Calculated properties

With DFT-r2SCAN, we obtain for Al2GaIn3P6 [No. 25] a density ρ of 3.952 g cm⁻³, an average distance from each atom to its closest neighbor of 2.424 Å, an a-axis lattice constant of 4.009 Å, a b-axis length of 12.03 Å, a length of lattice vector c of 5.696 Å and an average nearest-neighbor distance at the 4-coordinate P site of 2.461 Å. Calculations on BaMgAsBr [P4/nmm] (+1% biaxial strain in the (110) plane) with DFT-r2SCAN yield a V/N of 30 Å3/atom.